[HSE06] YbCrO₃ orthochromite: V/N = 10.7 Å3/atom
[r2SCAN] orthorhombic In₅La in Immm: V/N = 26.7 Å3/atom